CaPbHf₂O₆ [P4/mmm, tetragonal], at the lattice parameters of CaPbTi₂O₆ by DFT-PBEsol => mean nearest-neighbour distance 2.099 Å, average nearest-neighbor distance at the 6-coordinate Hf site 1.943 Å
Al3B5N4P4 [Cm], -4.5% uniaxial strain along [100], other dimensions held by PBE+D3(BJ) => mean nearest-neighbour distance 1.699 Å, minimum first-shell distance around Al 1.844 Å, d_max from Al to its first coordination shell 2.375 Å
AgIn₄ [C2/m, monoclinic], at the lattice parameters of CuIn₄ by DFT-PBEsol => mean nearest-neighbour distance 2.915 Å, average nearest-neighbor distance at the 6-coordinate Ag site 2.855 Å
SbVN₂Cl₂, atomically thin sheet, ε_biax = -0.8% in plane by DFT-PBEsol => mean nearest-neighbour distance 2.233 Å, height difference Δz between the highest and lowest atoms 6.256 Å, minimum first-shell distance around Cl 2.589 Å, d_max from Cl to its first coordination shell 2.839 Å
GeI₂ [P4₂/mnm, tetragonal], at the lattice parameters of SnI₂ by DFT-PBE => mean nearest-neighbour distance 3.122 Å, average nearest-neighbor distance at the 6-coordinate Ge site 3.194 Å
MoSSe, atomically thin sheet, -0.75% in-plane uniaxial strain perpendicular to the shortest lattice vector by DFT-PBEsol => mean nearest-neighbour distance 2.429 Å, height difference Δz between the highest and lowest atoms 3.231 Å, minimum first-shell distance around Mo 2.391 Å, d_max from Mo to its first coordination shell 2.511 Å, transverse in-plane strain ε_trans 0.169 %
Fe₃C₂ [I4/mmm, tetragonal], (001) plane strained biaxially by +1.5%, remaining dimensions unchanged by DFT-PBE => mean nearest-neighbour distance 1.888 Å, minimum first-shell distance around Fe 1.868 Å, d_max from Fe to its first coordination shell 2.025 Å
ZrSe₂, atomically thin sheet by DFT-PBEsol => mean nearest-neighbour distance 2.674 Å, height difference Δz between the highest and lowest atoms 3.159 Å, lattice constant a 3.737 Å, average nearest-neighbor distance at the 3-coordinate Se site 2.674 Å
Pb₂SeSO₆ [Pm, monoclinic], (010) plane strained biaxially by +2%, remaining dimensions unchanged by DFT-PBEsol => mean nearest-neighbour distance 1.810 Å, minimum first-shell distance around Pb 2.505 Å, d_max from Pb to its first coordination shell 3.042 Å
hcp Cd [P63/mmc], -4.5% biaxial strain in the (10-10) plane, other dimensions held by DFT-PBEsol => mean nearest-neighbour distance 2.809 Å, minimum first-shell distance around Cd 2.809 Å, d_max from Cd to its first coordination shell 3.197 Å
WTe₂ [Pmn2₁, orthorhombic], sheared by +2.25% between the [010] and [100] axes by PBE+D3(BJ) => mean nearest-neighbour distance 2.741 Å, minimum first-shell distance around Te 2.710 Å, d_max from Te to its first coordination shell 2.821 Å
Sr2HfSnO6 [P4/m], +2% biaxial strain in the (001) plane, other dimensions held by DFT-PBEsol => mean nearest-neighbour distance 2.194 Å, minimum first-shell distance around Sr 2.668 Å, d_max from Sr to its first coordination shell 2.904 Å